Calculated properties

Formula, Symmetry, System, Method, Remark, Formation energy from the elements [eV/atom], lab value
CsRb3F2Br2, I4/mmm, -, LDA, -, -2.26, -
tin sulfide SnS2, I-42d, -, r²SCAN+D3(BJ), doubtful: it includes the strain energy of another functional's geometry, -0.50, SnS2 (P-3m1): formation enthalpy = -153.6 kJ/mol (298 K)
RbTeSeO6, Imma, -, SevenNet-l3i5 (machine-learned potential), -, -0.93, -
aluminum telluride Al2Te3, Cc, -, r2SCAN, doubtful: it includes the strain energy of another functional's geometry, -0.54, "Al2Te3 (phase not stated): formation enthalpy = -78 kcal/mol (298 K, combustion microbomb calorimetry)"
Fe-Mn-Ni compound FeMnNi, Fmm2, -, PBEsol, doubtful: it includes the strain energy of another functional's geometry, 0.03, -
TiWAl10, P312, -, MACE-MPA-0 (machine-learned potential), -, -0.19, -
scandium indium aluminum nitride Sc2In2AlN5, R3m, -, PBEsol, -, -1.00, -
In3Te2S, I4/mmm, -, MACE-MPA-0 (machine-learned potential), -, -0.32, -
cadmium mercury zinc sulfide Cd2HgZn3S6, P3m1, -, MACE-MPA-0+D3(BJ) (machine-learned potential), -, -0.66, -
indium antimonide InSb, P6_3/mmc, -, PBEsol, -, 0.03, "InSb (cubic, F-43m): formation enthalpy = -30.5 kJ/mol (298 K)"
Co2Pt2GeSi3, Pm, -, revPBE, doubtful: it includes the strain energy of another functional's geometry, -0.51, -
TiSSe, P3m1, -, LDA, -, -1.37, -
ordered Ge0.5Sn2.5N4, I-4, -, PET-MAD-S 1.6 (machine-learned potential), -, 0.17, -
zinc-blende Si0.5Sn0.5, -, -, PBEsol, -, 0.14, -
lanthanum lutetium scandium oxide LaLuSc2O6, I-42m, -, MACE-MPA-0 (machine-learned potential), -, -3.55, -
ordered Sn0.5Ge0.25Si0.25, Pm, -, PBEsol, -, 0.10, -
Cu-Al compound CuAl3, C2/m, -, PET-OMAD-S (machine-learned potential), -, -0.04, -
CuGe2SnTe5, P3m1, -, rev-vdW-DF2, -, -0.07, -
Ge3Si, P63mc, -, PET-OMat-S (machine-learned potential), -, 0.02, -
strontium lanthanum iron oxide SrLaFeO4, Cmcm, -, PW91, -, -2.69, -
Nb-Mo compound Nb3Mo4, C2/m, -, SCAN, doubtful: it includes the strain energy of another functional's geometry, -0.11, -
Cu2BiSbS4, P2_1/m, -, PBE+D4, -, -0.35, -
calcium manganese selenide CaMnSe3, I4/m, -, PBEsol, not the ground state; doubtful: it includes the strain energy of another functional's geometry, -0.92, -
SrHF, F-43m, -, PBEsol, -, -2.25, -
spinel MgIn2O4, Fd-3m, -, r2SCAN, -, -2.13, -
GeC, R-3m, -, TPSS, doubtful: it includes the strain energy of another functional's geometry, 0.49, -
hafnium niobium nitride HfNbN2, P-6m2, -, r²SCAN+rVV10, doubtful: it includes the strain energy of another functional's geometry, -1.49, -
copper gallium chloride CuGaCl4, Cmmm, -, PBE+D3(BJ), -, -0.86, -
Co-Cu-Al compound CoCu2Al3, P4/mmm, -, PBEsol, -, -0.36, -
TaWMoP3, P-6m2, P-6m2 order with 0% unlike pairs, SevenNet-l3i5 (machine-learned potential), -, -0.75, -
Al3B3N5P, Amm2, -, PET-MAD-S 1.6 (machine-learned potential), doubtful: it includes the strain energy of another functional's geometry, -0.67, -
hexagonal Ni2In, P6_3/mmc, -, revTPSS, doubtful: it includes the strain energy of another functional's geometry, -0.02, -